Relaxed structures from a DFT study of interstitial Na at the Cd core of the Frank partial of interstitial type in CdTe (F-43m)

They can include metastable forms and reference structures, such as a clean host or a free molecule. Learned potentials proposed many of the starting structures, and made any amorphous part.

The defect in the dipole's cell (Cd312NaTe312, net moment 1 μB), relaxed in r2SCAN:
625
Lattice="24.1519 -24.6526 0.0031 23.9229 24.6526 -0.1369 0 0 18.5481" pbc="T T T"
Cd 33.377 -11.426 -0.055
Cd 38.847 -4.892 -0.054
Te 25.324 3.315 -0.081
Cd 19.753 4.248 -0.056
Cd 28.049 4.236 -0.086
Te 28.052 7.097 -0.1
Te 35.931 8.058 -0.12
Cd 30.714 8.153 -0.107
Cd 14.702 8.733 -0.051
Cd 38.487 9.339 -0.117
Te 30.761 11.022 -0.118
Te 14.644 11.594 -0.075
Te 27.91 -15.636 -0.034
Cd 30.603 -14.804 -0.035
Te 14.687 -12.479 0.018
Te 30.605 -11.99 -0.045
Te 22.645 -11.822 -0.031
Cd 17.262 -11.237 -0.009
Te 9.511 -9.47 0
Te 17.372 -8.393 -0.011
Cd 12.06 -8.158 0.022
Cd 36.154 -8.212 -0.01
Cd 19.954 -7.158 -0.035
Te 36.095 -5.39 0.048
Te 12.23 -5.33 0.048
Cd 6.756 -5.1 0.015
Te 19.989 -4.298 -0.037
Te 6.697 -2.282 -0.002
Cd 17.065 0.302 -0.043
Te 17.027 3.311 0.004
Te 33.517 3.52 -0.033
Te 11.86 8.526 0.013
Cd 11.825 5.772 0.292
Cd 37.012 -0.192 0.839
Te 8.058 1.547 2.006
Cd 37.923 2.116 1.983
Cd 13.668 -1.029 2.089
Te 34.632 -1.036 2.097
Te 40.652 1.417 2.147
Cd 45.501 2.398 2.125
Cd 32.106 -7.448 2.238
Te 40.252 -5.813 2.229
Cd 43.005 -5.174 2.193
Te 16.018 -4.673 2.235
Te 32.089 -4.575 2.242
Cd 34.871 -4.016 2.227
Cd 26.775 -3.309 2.235
Te 43.098 -2.362 2.164
Cd 40.477 -1.387 2.199
Cd 8.044 -1.248 2.231
Te 26.806 -0.453 2.234
Cd 29.552 0.43 2.22
Cd 21.23 0.467 2.25
Cd 5.354 2.38 2.181
Te 29.451 3.306 2.236
Te 12.864 4.081 2.228
Cd 23.914 4.224 2.239
Cd 15.652 4.564 2.247
Te 37.422 4.794 2.201
Cd 40.059 5.852 2.169
Te 23.966 7.078 2.225
Te 32.082 7.273 2.235
Cd 26.67 8.023 2.216
Cd 18.594 8.209 2.239
Cd 34.544 8.752 2.234
Te 26.73 10.875 2.205
Te 18.644 11.068 2.225
Te 34.68 11.592 2.21
Cd 21.372 11.859 2.215
Cd 29.39 11.917 2.202
Te 21.405 14.697 2.198
Te 29.453 14.77 2.19
Cd 24.094 15.601 2.193
Cd 16.097 16.018 2.227
Cd 32.044 15.97 2.187
Te 24.093 18.434 2.175
Cd 26.743 19.42 2.179
Cd 24.105 23.221 2.162
Te 24.207 -23.262 2.266
Te 21.379 -19.443 2.3
Cd 24.006 -18.431 2.297
Te 16.038 -15.999 2.321
Te 31.915 -15.778 2.275
Te 23.958 -15.605 2.293
Cd 18.641 -14.866 2.309
Cd 26.615 -14.646 2.283
Te 34.689 -12.398 2.292
Te 18.672 -12.04 2.305
Te 26.624 -11.82 2.281
Cd 29.327 -10.964 2.274
Cd 21.287 -10.911 2.289
Te 37.471 -9.179 2.313
Te 21.331 -8.067 2.282
Te 29.347 -8.131 2.261
Cd 15.956 -7.529 2.279
Cd 24.003 -7.072 2.27
Te 8.221 -5.851 2.306
Te 24.062 -4.222 2.255
Cd 18.58 -3.401 2.283
Te 2.822 -2.399 2.319
Te 18.524 -0.517 2.277
Te 21.176 3.329 2.258
Cd 32.109 4.387 2.277
Te 5.034 5.192 2.271
Cd 7.684 6.069 2.274
Te 15.846 7.477 2.257
Cd 13.358 12.629 2.271
Cd 13.294 -11.725 2.351
Te 13.433 -8.888 2.366
Cd 10.8 -4.597 2.359
Te 10.865 -1.758 2.441
Cd 10.532 9.434 2.365
Cd 37.243 0.506 4.249
Cd 11.779 5.439 4.439
Cd 38.922 -4.77 4.511
Te 38.91 -1.96 4.452
Cd 44.384 -1.428 4.482
Te 30.945 -0.537 4.543
Cd 33.714 0.386 4.53
Cd 25.379 0.454 4.547
Te 3.988 1.436 4.487
Te 44.394 1.382 4.495
Cd 8.947 2.347 4.538
Cd 41.783 2.349 4.525
Te 33.586 3.343 4.532
Cd 28.041 4.234 4.547
Te 41.407 5.119 4.519
Te 28.039 7.097 4.538
Cd 22.593 8.008 4.544
Te 35.954 7.95 4.531
Cd 38.489 9.28 4.509
Te 22.683 10.862 4.531
Te 30.752 11.028 4.53
Cd 25.372 11.803 4.522
Cd 17.389 12.142 4.547
Cd 33.286 12.365 4.534
Te 25.424 14.648 4.51
Te 17.383 14.975 4.541
Cd 20.123 15.685 4.526
Cd 28.081 15.66 4.504
Te 20.135 18.506 4.513
Te 28.096 18.498 4.49
Cd 22.813 19.405 4.505
Te 22.859 22.233 4.487
Cd 25.487 -22.251 4.555
Te 25.285 -19.425 4.611
Cd 20.102 -18.505 4.637
Cd 27.924 -18.455 4.596
Te 20.021 -15.695 4.632
Te 27.918 -15.636 4.596
Cd 30.606 -14.785 4.576
Cd 22.651 -14.646 4.617
Te 14.705 -12.527 4.648
Te 30.631 -11.969 4.588
Te 22.642 -11.816 4.613
Cd 33.398 -11.348 4.605
Cd 17.256 -11.228 4.616
Cd 25.312 -10.846 4.603
Te 33.363 -8.508 4.578
Te 17.353 -8.38 4.596
Te 25.35 -8.008 4.593
Cd 36.147 -7.982 4.566
Cd 19.947 -7.176 4.602
Cd 28.057 -7.11 4.583
Cd 6.79 -5.072 4.603
Te 36.099 -5.111 4.572
Te 19.995 -4.316 4.583
Te 28.112 -4.259 4.571
Cd 14.698 -3.925 4.626
Cd 30.854 -3.429 4.561
Cd 22.671 -3.309 4.572
Te 6.813 -2.242 4.574
Cd 4.124 -1.382 4.617
Te 22.654 -0.452 4.559
Cd 17.115 0.391 4.603
Te 16.98 3.344 4.561
Te 25.321 3.31 4.557
Cd 19.732 4.244 4.567
Cd 35.9 5.067 4.566
Te 8.967 5.151 4.599
Te 19.869 7.128 4.557
Cd 30.696 8.159 4.554
Te 11.841 8.283 4.617
Cd 14.652 8.688 4.568
Te 14.619 11.545 4.593
Te 9.501 -9.45 4.66
Cd 12.032 -8.099 4.685
Te 14.582 -1.069 4.678
Te 12.139 -5.264 4.751
Te 11.692 1.749 4.929
Cd 11.534 -1.109 5.071
Cd 37.686 1.885 6.646
Cd 40.478 -1.384 6.711
Te 40.23 -5.807 6.814
Cd 42.983 -5.166 6.828
Te 43.095 -2.358 6.797
Cd 29.508 0.433 6.84
Te 7.652 1.393 6.805
Te 40.507 1.416 6.818
Cd 45.585 2.384 6.83
Te 32.096 7.196 6.843
Cd 34.543 8.704 6.846
Te 26.721 10.875 6.844
Te 34.686 11.549 6.84
Cd 29.371 11.935 6.837
Te 21.418 14.691 6.844
Te 29.437 14.782 6.832
Cd 24.105 15.601 6.832
Cd 16.08 16.023 6.841
Cd 32.022 15.99 6.838
Te 24.116 18.435 6.823
Cd 26.769 19.425 6.811
Cd 24.115 23.235 6.805
Te 24.299 -23.244 6.922
Te 29.195 -19.406 6.927
Cd 24.008 -18.435 6.933
Te 31.908 -15.723 6.909
Te 23.966 -15.61 6.933
Cd 18.611 -14.876 6.942
Cd 26.628 -14.656 6.921
Te 34.696 -12.421 6.909
Te 18.652 -12.045 6.939
Te 26.63 -11.827 6.918
Cd 29.333 -10.972 6.909
Cd 21.27 -10.92 6.932
Te 37.429 -9.076 6.885
Te 21.318 -8.074 6.924
Te 29.348 -8.137 6.902
Cd 15.983 -7.6 6.943
Cd 32.097 -7.415 6.897
Cd 23.991 -7.077 6.912
Te 16.103 -4.749 6.923
Te 32.093 -4.555 6.883
Te 24.035 -4.228 6.902
Cd 34.88 -3.949 6.892
Cd 18.625 -3.39 6.903
Cd 26.745 -3.316 6.893
Te 2.84 -2.39 6.923
Te 34.672 -1.022 6.932
Te 18.563 -0.513 6.899
Te 26.773 -0.461 6.874
Cd 21.255 0.467 6.879
Cd 5.044 2.438 6.888
Te 21.161 3.33 6.885
Te 29.456 3.302 6.855
Cd 23.896 4.223 6.868
Cd 32.161 4.281 6.858
Te 37.398 4.65 6.913
Cd 39.998 5.802 6.855
Cd 7.707 6.139 6.905
Te 23.96 7.076 6.863
Te 15.83 7.448 6.89
Cd 26.659 8.022 6.852
Cd 18.595 8.201 6.878
Cd 10.546 9.388 6.907
Te 18.647 11.057 6.867
Cd 21.376 11.851 6.852
Cd 13.339 12.716 6.887
Te 21.387 -19.459 6.962
Te 16.016 -16.038 6.97
Cd 13.297 -11.763 6.961
Te 13.446 -8.927 6.974
Te 8.157 -5.834 6.959
Cd 8.062 -1.416 6.96
Cd 15.916 4.506 6.954
Cd 10.692 -4.518 7.088
Te 12.984 4.691 7.092
Te 10.742 -1.745 7.596
Te 12.004 2.113 7.637
Cd 36.927 -0.245 8.45
Te 14.544 -0.917 8.813
Cd 9.214 2.509 8.799
Cd 38.885 -4.863 9.123
Te 39.023 -2.057 9.053
Cd 44.334 -1.436 9.148
Te 44.321 1.377 9.143
Cd 30.695 8.162 9.13
Cd 38.484 9.297 9.149
Te 30.751 11.029 9.145
Te 20.131 18.531 9.149
Te 28.064 18.483 9.147
Cd 22.814 19.421 9.136
Te 22.83 22.251 9.121
Cd 27.92 -18.436 9.249
Te 27.927 -15.619 9.247
Cd 30.619 -14.771 9.245
Cd 22.632 -14.664 9.249
Te 30.637 -11.956 9.234
Te 22.637 -11.832 9.246
Cd 33.411 -11.366 9.234
Cd 25.307 -10.856 9.236
Te 33.365 -8.513 9.215
Te 25.348 -8.017 9.23
Cd 36.137 -7.958 9.201
Cd 19.948 -7.167 9.246
Cd 28.054 -7.12 9.226
Te 36.068 -5.078 9.222
Te 19.983 -4.307 9.242
Te 28.106 -4.271 9.213
Cd 14.677 -3.758 9.154
Cd 30.847 -3.442 9.212
Cd 22.661 -3.31 9.23
Te 30.798 -0.555 9.215
Te 22.64 -0.453 9.21
Cd 17.067 0.297 9.227
Cd 25.368 0.454 9.199
Te 3.92 1.426 9.248
Cd 41.68 2.263 9.213
Te 25.307 3.308 9.185
Te 33.544 3.315 9.17
Cd 19.752 4.243 9.218
Cd 28.027 4.228 9.164
Cd 35.812 5.111 9.244
Te 41.385 5.057 9.183
Te 9.054 5.248 9.211
Te 19.87 7.127 9.197
Te 28.039 7.092 9.163
Cd 22.591 8.008 9.183
Te 35.947 7.954 9.174
Cd 14.706 8.722 9.213
Te 22.676 10.861 9.176
Te 14.661 11.583 9.168
Cd 25.365 11.798 9.164
Cd 17.424 12.188 9.184
Cd 33.296 12.342 9.159
Te 25.411 14.642 9.159
Te 17.389 15.019 9.163
Cd 28.065 15.648 9.154
Cd 20.132 15.71 9.156
Cd 25.441 -22.228 9.291
Te 25.281 -19.406 9.261
Cd 20.072 -18.524 9.282
Te 19.998 -15.714 9.262
Te 14.686 -12.516 9.293
Cd 17.255 -11.255 9.269
Te 9.507 -9.47 9.281
Te 17.368 -8.409 9.265
Cd 12.057 -8.157 9.298
Te 12.229 -5.33 9.321
Cd 6.753 -5.094 9.292
Te 6.693 -2.277 9.279
Cd 4.028 -1.393 9.276
Cd 33.516 0.271 9.316
Te 17.028 3.304 9.279
Te 11.864 8.529 9.287
Cd 11.827 5.772 9.56
Cd 37.75 1.98 9.834
Te 8.08 1.548 11.28
Te 37.474 -9.175 11.43
Cd 13.675 -1.03 11.361
Cd 32.076 4.401 11.387
Te 31.922 -15.77 11.55
Cd 29.352 -10.915 11.547
Te 29.407 -8.079 11.539
Cd 32.172 -7.336 11.539
Te 40.207 -5.784 11.47
Cd 42.958 -5.157 11.459
Te 16.016 -4.681 11.508
Te 32.217 -4.455 11.509
Te 24.053 -4.235 11.542
Cd 34.984 -3.647 11.53
Cd 26.766 -3.321 11.546
Te 42.987 -2.337 11.453
Cd 40.338 -1.403 11.472
Cd 8.053 -1.247 11.505
Te 35.145 -0.681 11.49
Te 26.754 -0.464 11.531
Cd 21.222 0.466 11.523
Te 40.185 1.391 11.453
Cd 5.383 2.388 11.454
Cd 45.47 2.389 11.495
Te 21.173 3.327 11.534
Te 29.42 3.31 11.485
Te 12.866 4.081 11.497
Cd 23.912 4.222 11.514
Te 37.355 4.313 11.489
Cd 15.655 4.562 11.52
Te 5.048 5.198 11.545
Cd 39.85 5.71 11.457
Cd 7.696 6.078 11.546
Te 23.963 7.075 11.5
Te 32.07 7.281 11.456
Te 15.851 7.475 11.527
Cd 26.666 8.021 11.482
Cd 18.597 8.213 11.515
Cd 34.561 8.707 11.505
Te 26.726 10.873 11.479
Te 18.645 11.073 11.506
Te 34.688 11.552 11.483
Cd 21.373 11.865 11.495
Cd 29.383 11.916 11.47
Cd 13.362 12.633 11.483
Te 21.402 14.703 11.485
Te 29.45 14.769 11.464
Cd 24.091 15.606 11.477
Cd 16.096 16.048 11.486
Cd 32.036 15.98 11.46
Te 24.085 18.441 11.469
Cd 26.737 19.422 11.464
Cd 24.079 23.222 11.455
Te 24.179 -23.259 11.581
Te 21.383 -19.448 11.601
Cd 24.007 -18.419 11.581
Te 15.987 -16.113 11.591
Te 23.961 -15.595 11.57
Cd 18.581 -14.926 11.58
Cd 26.62 -14.626 11.557
Te 34.693 -12.389 11.572
Te 18.653 -12.088 11.579
Te 26.648 -11.797 11.554
Cd 13.291 -11.74 11.615
Cd 21.264 -10.937 11.563
Te 13.432 -8.902 11.636
Te 21.322 -8.088 11.559
Cd 15.954 -7.538 11.553
Cd 23.993 -7.085 11.551
Te 8.222 -5.844 11.58
Cd 10.802 -4.594 11.633
Cd 18.576 -3.405 11.56
Te 2.799 -2.395 11.604
Te 18.519 -0.52 11.552
Cd 29.478 0.437 11.552
Cd 10.538 9.443 11.637
Te 10.872 -1.756 11.717
Na 37.619 0.991 13.525
Te 36.082 -5.336 13.62
Cd 33.628 0.543 13.645
Cd 36.161 -8.158 13.731
Te 33.421 3.498 13.728
Cd 11.786 5.44 13.71
Cd 25.525 -22.241 13.824
Cd 30.601 -14.79 13.849
Cd 38.831 -4.809 13.78
Te 6.817 -2.241 13.846
Te 38.795 -1.982 13.814
Cd 44.293 -1.419 13.769
Te 22.631 -0.456 13.84
Te 30.957 -0.525 13.826
Cd 25.345 0.462 13.838
Te 4.014 1.436 13.755
Te 44.146 1.396 13.77
Cd 8.969 2.349 13.811
Cd 41.491 2.335 13.798
Te 25.321 3.315 13.833
Te 16.981 3.35 13.839
Cd 19.735 4.247 13.844
Cd 28.044 4.246 13.813
Cd 35.833 4.987 13.844
Te 41.324 5.117 13.793
Te 19.87 7.132 13.835
Te 28.037 7.104 13.806
Te 35.999 7.852 13.78
Cd 22.596 8.008 13.822
Cd 30.696 8.152 13.795
Cd 14.657 8.697 13.83
Cd 38.5 9.277 13.775
Te 22.683 10.862 13.809
Te 30.752 11.025 13.791
Te 14.612 11.553 13.829
Cd 25.374 11.8 13.8
Cd 17.378 12.166 13.817
Cd 33.28 12.369 13.784
Te 25.424 14.646 13.788
Te 17.357 15.002 13.813
Cd 20.1 15.706 13.799
Cd 28.082 15.653 13.783
Te 20.09 18.53 13.788
Te 28.1 18.493 13.765
Cd 22.773 19.421 13.781
Te 22.779 22.255 13.763
Te 25.302 -19.42 13.881
Cd 20.039 -18.522 13.902
Cd 27.938 -18.449 13.868
Te 19.992 -15.71 13.902
Te 27.913 -15.632 13.868
Cd 22.625 -14.653 13.886
Te 14.703 -12.536 13.913
Te 30.612 -11.975 13.863
Te 22.64 -11.821 13.884
Cd 33.374 -11.367 13.887
Cd 17.258 -11.237 13.886
Cd 25.312 -10.843 13.872
Te 9.499 -9.448 13.924
Te 33.35 -8.53 13.855
Te 17.352 -8.389 13.868
Te 25.369 -8.002 13.866
Cd 19.945 -7.181 13.876
Cd 28.078 -7.095 13.859
Cd 6.792 -5.071 13.879
Te 19.991 -4.321 13.86
Te 28.173 -4.243 13.853
Cd 14.699 -3.929 13.898
Cd 30.939 -3.434 13.854
Cd 22.665 -3.312 13.854
Cd 4.13 -1.382 13.885
Te 14.588 -1.072 13.949
Cd 17.117 0.398 13.878
Te 8.975 5.152 13.87
Te 11.847 8.283 13.886
Cd 12.032 -8.101 13.95
Te 12.141 -5.268 14.022
Te 11.712 1.753 14.209
Cd 11.546 -1.105 14.346
Cd 36.542 -1.94 15.97
Cd 40.408 -1.379 16.045
Cd 45.559 2.383 15.998
Cd 24.11 23.234 16.049
Te 24.272 -23.245 16.147
Te 37.421 -9.14 16.131
Te 40.163 -5.778 16.119
Cd 42.918 -5.164 16.105
Te 32.284 -4.504 16.149
Cd 35.173 -4.204 16.132
Te 43.02 -2.344 16.104
Te 26.771 -0.454 16.142
Cd 29.498 0.454 16.106
Te 35.266 0.635 16.057
Te 7.671 1.389 16.075
Te 40.095 1.4 16.082
Te 29.445 3.321 16.134
Cd 23.907 4.227 16.149
Cd 32.126 4.358 16.149
Cd 39.89 5.809 16.132
Te 23.968 7.08 16.14
Te 32.089 7.255 16.112
Cd 26.671 8.022 16.133
Cd 34.562 8.711 16.055
Te 26.728 10.874 16.12
Te 18.636 11.069 16.136
Te 34.689 11.555 16.082
Cd 21.368 11.858 16.123
Cd 29.385 11.917 16.113
Te 21.405 14.698 16.109
Te 29.444 14.768 16.105
Cd 24.095 15.604 16.102
Cd 16.052 16.049 16.124
Cd 32.024 15.988 16.106
Te 24.106 18.439 16.081
Cd 26.762 19.422 16.079
Te 21.391 -19.456 16.194
Te 29.2 -19.41 16.199
Cd 24.01 -18.424 16.189
Te 31.903 -15.735 16.179
Te 23.964 -15.601 16.197
Cd 18.6 -14.88 16.22
Cd 26.626 -14.643 16.191
Te 34.694 -12.445 16.175
Te 18.652 -12.047 16.212
Cd 13.299 -11.757 16.225
Te 26.635 -11.814 16.189
Cd 21.271 -10.92 16.203
Cd 29.338 -10.945 16.184
Te 13.447 -8.922 16.241
Te 21.325 -8.073 16.195
Te 29.386 -8.11 16.175
Cd 15.983 -7.597 16.213
Cd 32.142 -7.361 16.174
Cd 23.998 -7.073 16.18
Te 8.161 -5.837 16.23
Te 16.101 -4.746 16.197
Te 24.054 -4.223 16.173
Cd 18.622 -3.386 16.177
Cd 26.769 -3.312 16.159
Te 2.833 -2.392 16.182
Cd 8.071 -1.422 16.231
Te 18.559 -0.509 16.177
Cd 21.249 0.475 16.163
Cd 5.068 2.436 16.156
Te 21.168 3.336 16.162
Cd 15.915 4.52 16.23
Te 37.387 4.476 16.171
Cd 7.713 6.128 16.18
Te 15.826 7.464 16.166
Cd 18.592 8.211 16.15
Cd 10.541 9.37 16.176
Cd 13.349 12.671 16.15
Te 15.997 -16.032 16.25
Cd 10.697 -4.521 16.359
Te 12.985 4.7 16.369
Te 10.749 -1.749 16.868
Te 12.014 2.119 16.919
Cd 37.535 1.924 17.516
Te 14.542 -0.913 18.091
Cd 9.217 2.506 18.081
Cd 41.681 2.279 18.233
Te 44.328 1.391 18.321
Cd 14.676 -3.755 18.429
Cd 30.927 -3.443 18.427
Te 38.932 -2.06 18.419
Cd 44.374 -1.417 18.393
Te 30.899 -0.53 18.403
Cd 33.549 0.556 18.378
Te 41.407 5.074 18.381
Cd 35.848 5.226 18.414
Te 22.676 10.863 18.443
Cd 25.367 11.797 18.436
Cd 33.305 12.34 18.413
Te 25.412 14.641 18.422
Te 17.373 15.02 18.435
Cd 28.07 15.641 18.422
Cd 20.12 15.707 18.427
Te 20.122 18.527 18.398
Te 28.066 18.478 18.41
Cd 22.806 19.416 18.397
Te 22.854 22.247 18.376
Cd 25.439 -22.235 18.511
Te 25.271 -19.414 18.517
Cd 20.091 -18.514 18.515
Cd 27.91 -18.451 18.517
Te 20.012 -15.703 18.529
Cd 22.643 -14.654 18.519
Cd 25.314 -10.844 18.506
Te 33.341 -8.581 18.476
Te 25.359 -8.004 18.498
Cd 28.065 -7.099 18.483
Te 28.16 -4.248 18.468
Cd 22.668 -3.303 18.492
Cd 4.033 -1.397 18.531
Te 22.65 -0.445 18.484
Cd 25.38 0.461 18.473
Te 3.919 1.421 18.5
Te 9.053 5.244 18.492
Te 19.87 7.132 18.467
Cd 22.593 8.01 18.456
Cd 17.41 12.188 18.457
